Simulation summary

We ran transition-state theory on RPBE//r2SCAN+rVV10 on the etch step Cl2(g) → Cl (on a further Si) + Cl (on the site's own Si and its neighbour Si), with the surface's Si-Si parted (the first reaction of Cl2 near the Si-H end group's bond of (*Si)2(*SiH)SiH) on (2×1)-reconstructed Si(100) carrying one H on every dimer atom (1.18 nm² supercell) (remark: r2SCAN+rVV10 missed its lab check on barriers; another bond may react more easily) and found that its log10 of the pseudo-first-order rate constant in s⁻¹ per free site, from the gas at 1 Torr and 25 °C is -6.4, its log10 of the pseudo-first-order rate constant in s⁻¹ per free site, from the gas at 1 Torr and 250 °C is -2.4 and its log10 of the pseudo-first-order rate constant in s⁻¹ per free site, from the gas at 1 Torr and 600 °C is -0.1.
We ran transition-state theory on ωB97M-V//r2SCAN+rVV10 with a CCSD(T) cluster correction on the reaction O-SiCl3* + H2O → O-SiCl2(OH)* + HCl (co-reactant's ligand exchange; following O-H* + SiCl4 → O-SiCl3* + HCl; the grafted Si is bonded to one O of the surface) on OH-terminated amorphous SiO₂ (4.1 OH/nm²) (1.45 nm² supercell) (remark: r2SCAN+rVV10 missed its lab check on barriers; a higher saddle may lie on the way; one patch of a glass that a learned potential made) and found that its lg(r/s⁻¹) per free surface site, gas → TS, 1 Torr, 100 °C is -4.7, its lg(r/s⁻¹) per free surface site, gas → TS, 1 Torr, 200 °C is -3.6, its lg(r/s⁻¹) per free surface site, gas → TS, 1 Torr, 300 °C is -2.8, its lg(r/s⁻¹) per free surface site, gas → TS, 1 Torr, 400 °C is -2.3, its log10 k (s⁻¹) for barrier crossing from the adsorbed state, 100 °C is -1.1 and its log10 k (s⁻¹) for barrier crossing from the adsorbed state, 200 °C is 1.3.